First-principles data

HISS gives a (110)-oriented In3As2Sb surface (space group Cmc2_1) (13.0 Å thin film) an E_vac − E_CBM of 3.95 eV.

r²SCAN gives a (100)-oriented ordered PbS0.5Se0.25Te0.25 surface (space group C2/m) (21.1 Å thin film) an average nearest-neighbour interatomic distance of 2.883 Å, a slab thickness between the outermost nuclei of 20.99 Å and a smallest interatomic separation of 2.599 Å.

PBEsol predicts that a (100)-oriented ScZrTiAl surface (space group P4/nmm) (8.3 Å thin film) has a γ_surf of 1.68 J m⁻².

HSE06 predicts that V5W3Pd4 (space group I4mm) has an electronic DOS in a window of about ±0.4 eV centered on the Fermi energy of 0.497 states/eV per atom and an excess enthalpy over a mechanical mixture of P4/nmm V2Pd and P4/nmm W2Pd of 22.74 meV per atom.

PBEsol gives Nb_Zr (14-fold site) in Zr3MoRh2 (space group P4/mmm) (substitution level 1/12) an electronic DOS in a window of about ±0.4 eV centered on the Fermi energy of 0.685 states/eV per atom.

HISS+SOC gives a (11-20)-oriented PbSn2Se2Te surface (space group P3m1) (6.5 Å thin film) an E_vac − E_CBM of 4.00 eV.

optB88-vdW gives Hg_In in cubic In2Ge2O7 (substitution level 1/8) a total spin moment m_s of the cell of 1 μ_B and a max. atomic spin moment m_s of 0.116 μ_B.

LDA gives a neutral Zn vacancy (next to 14 Zn) in HfAgZn14 (space group Amm2) (32-atom cell) an electronic DOS in a window of about ±0.4 eV centered on the Fermi energy of 0.304 states/eV per atom.